formula & system & functional & remark & result \\
\hline
interstitial H in amorphous In-Ga-Mg oxide (In:Ga:Mg = 1:1:1) & 154-atom sample no. 2 & HISS + transition-state theory with r2SCAN prefactors & a learned potential made the glass; the activation energy is too high, to judge by measurements on In-Ga-Zn oxides & log10 of the defect's diffusivity in cm²/s (at 100 °C, Fermi level at the conduction band minimum, with trapping at charge -1) -18.3; log10 of the defect's diffusivity in cm²/s (at 200 °C, Fermi level at the conduction band minimum, with trapping at charge -1) -14.7; log10 of the defect's diffusivity in cm²/s (at 300 °C, Fermi level at the conduction band minimum, with trapping at charge -1) -12.4; log10 of the defect's diffusivity in cm²/s (at 400 °C, Fermi level at the conduction band minimum, with trapping at charge -1) -10.8 \\
interstitial H in amorphous In-Ga-O with an In/Ga atomic ratio of 1/1 & structure 4, 180 atoms per cell & HSE06 (relaxed in HSE06) + transition-state theory with r2SCAN prefactors & a learned potential made the glass; the activation energy is too high, to judge by measurements & log10 of the defect's diffusivity in cm²/s (charge +1, at 100 °C) -17.9; log10 of the defect's diffusivity in cm²/s (charge +1, at 200 °C) -14.4 \\
interstitial H in amorphous In-Hf-O with an In/Hf atomic ratio of 5/1 & sample-averaged & HISS + transition-state theory with r2SCAN prefactors & a learned potential made the glass; the activation energy is too high, to judge by measurements on In-Ga-Zn oxides & log10 of the defect's diffusivity in cm²/s (at 100 °C, Fermi level at the conduction band minimum, with trapping at charge -1) -19.7; log10 of the defect's diffusivity in cm²/s (at 200 °C, Fermi level at the conduction band minimum, with trapping at charge -1) -15.7; log10 of the defect's diffusivity in cm²/s (at 300 °C, Fermi level at the conduction band minimum, with trapping at charge -1) -13.1; log10 of the defect's diffusivity in cm²/s (at 400 °C, Fermi level at the conduction band minimum, with trapping at charge -1) -11.3 \\
H interstitial defect in amorphous Ga2O3 & structure 5, 180 atoms per cell & r2SCAN + transition-state theory & a learned potential made the glass; the activation energy is too high, to judge by measurements & log10 of the defect's diffusivity in cm²/s (charge +1, at 100 °C) -19.0; log10 of the defect's diffusivity in cm²/s (charge +1, at 200 °C) -15.3; log10 of the defect's diffusivity in cm²/s (charge +1, at 300 °C) -12.9 \\
interstitial H in amorphous Ga-Zn-O with an Ga/Zn atomic ratio of 1/5 & structure 2, 150 atoms per cell & DD-PBE0 + transition-state theory with r2SCAN prefactors & a learned potential made the glass; the activation energy is too high, to judge by measurements & log10 of the defect's diffusivity in cm²/s (charge +1, at 100 °C) -22.9; log10 of the defect's diffusivity in cm²/s (charge +1, at 200 °C) -18.2; log10 of the defect's diffusivity in cm²/s (charge +1, at 300 °C) -15.1; log10 of the defect's diffusivity in cm²/s (charge +1, at 400 °C) -12.9 \\
a-In-Sn-Zn-O (In:Sn:Zn = 1:1:1) containing an H_i defect & sample-averaged & r2SCAN + transition-state theory & a learned potential made the glass; the activation energy is too high, to judge by measurements on In-Ga-Zn oxides & log10 of the defect's diffusivity in cm²/s (at 100 °C, Fermi level at the conduction band minimum, with trapping at charge -1) -18.6; log10 of the defect's diffusivity in cm²/s (at 200 °C, Fermi level at the conduction band minimum, with trapping at charge -1) -15.1; log10 of the defect's diffusivity in cm²/s (at 300 °C, Fermi level at the conduction band minimum, with trapping at charge -1) -12.8; log10 of the defect's diffusivity in cm²/s (at 400 °C, Fermi level at the conduction band minimum, with trapping at charge -1) -11.2 \\
interstitial H in amorphous In-Ga-Zn oxide (In:Ga:Zn = 2:3:1) & 174-atom sample no. 1 & r2SCAN + transition-state theory & a learned potential made the glass; the activation energy is too high, to judge by measurements & log10 of the defect's diffusivity in cm²/s (charge +1, at 100 °C) -17.3; log10 of the defect's diffusivity in cm²/s (charge +1, at 200 °C) -13.7 \\
interstitial H in amorphous Ga-Zn-O with an Ga/Zn atomic ratio of 5/1 & structure 6, 174 atoms per cell & DD-PBE0 + transition-state theory with r2SCAN prefactors & a learned potential made the glass; the activation energy is too high, to judge by measurements & log10 of the defect's diffusivity in cm²/s (charge +1, at 100 °C) -25.1; log10 of the defect's diffusivity in cm²/s (charge +1, at 200 °C) -20.0; log10 of the defect's diffusivity in cm²/s (charge +1, at 300 °C) -16.6; log10 of the defect's diffusivity in cm²/s (charge +1, at 400 °C) -14.2 \\
interstitial H in amorphous In-Ge-O with an In/Ge atomic ratio of 5/1 & structure 3, 155 atoms per cell & r2SCAN + transition-state theory & a learned potential made the glass; the activation energy is too high, to judge by measurements on In-Ga-Zn oxides & log10 of the defect's diffusivity in cm²/s (charge +1, at 100 °C) -16.6; log10 of the defect's diffusivity in cm²/s (charge +1, at 200 °C) -13.4; log10 of the defect's diffusivity in cm²/s (charge +1, at 300 °C) -11.3; log10 of the defect's diffusivity in cm²/s (charge +1, at 400 °C) -9.8 \\
extra H atom placed interstitially in amorphous In-Ga-Sn-Zn oxide with In:Ga:Sn:Zn = 2:1:1:2 & structure 3, 145 atoms per cell & r2SCAN + transition-state theory & a learned potential made the glass; the activation energy is too high, to judge by measurements on In-Ga-Zn oxides & log10 of the defect's diffusivity in cm²/s (at 100 °C, Fermi level at the conduction band minimum, with trapping at charge -1) -14.2; log10 of the defect's diffusivity in cm²/s (at 200 °C, Fermi level at the conduction band minimum, with trapping at charge -1) -11.6; log10 of the defect's diffusivity in cm²/s (at 300 °C, Fermi level at the conduction band minimum, with trapping at charge -1) -9.9; log10 of the defect's diffusivity in cm²/s (at 400 °C, Fermi level at the conduction band minimum, with trapping at charge -1) -8.7 \\
a-In-Ga-Zn-O (In:Ga:Zn = 1:2:1) containing an H_i defect & structure 1, 171 atoms per cell & HSE06 (relaxed in HSE06) + transition-state theory with r2SCAN prefactors & a learned potential made the glass; the activation energy is too high, to judge by measurements & log10 of the defect's diffusivity in cm²/s (charge +1, at 100 °C) -18.6; log10 of the defect's diffusivity in cm²/s (charge +1, at 200 °C) -14.8 \\
V_O in a-In-Ga-Zn-O (In:Ga:Zn = 1:1:2) & structure 4, 162 atoms per cell & r2SCAN + transition-state theory & a learned potential made the glass; not checked against measurements; corrected for the glass's own relaxation & log10 of the defect's diffusivity in cm²/s (charge +2, at 100 °C) -18.3; log10 of the defect's diffusivity in cm²/s (charge +2, at 200 °C) -14.6; log10 of the defect's diffusivity in cm²/s (charge +2, at 300 °C) -12.3; log10 of the defect's diffusivity in cm²/s (charge +2, at 400 °C) -10.8 \\